Computed values

Experiment gives BN (phase not stated) a formation enthalpy of -59.97 kcal/mol (298 K, crystalline, fluorine bomb calorimetry).
Q: What does rVV10 give for boron nitride (BN) (No. 187)?
A: The formation energy from the elements is -1.32 eV atom⁻¹.

Q: What does revPBE give for MgSc2C2 (P-3m1)?
A: The formation energy from the elements is -0.17 eV atom⁻¹.

Q: What does SevenNet-l3i5 (machine-learned potential) give for beta-Ag2Te (P21/c) (-0.75% biaxial strain in the (001) plane)?
A: The elastic strain energy is 0.524 meV/atom and the mean biaxial stress (tension positive) is -0.475 GPa.

Q: What does PBEsol give for Ta4ZrC5 (No. 12) (ε_biax = +1.6% in the (001) plane)?
A: The average DOS within approximately ±0.2 eV of the Fermi level is 0.294 states/eV per atom, the elastic strain energy is 12.42 meV/atom and the mean biaxial stress (tension positive) is 10.67 GPa.